DFT results

compound & symmetry & system & theory & interstitial neon binding energy [eV] & relaxation volume of one Ne interstitial [Å3] & M_tot(host cell + one Ne atom) − M_tot(host cell) [μB] \\
\hline
gadolinium molybdate (Gd2Mo3O12) & P-421m & Ne_i & r2SCAN & 0.07 & 0.9 & 0.00 \\
Pt3Ag2 & R-3m & interstitial Ne & r2SCAN & -5.75 & 22.0 & 0.00 \\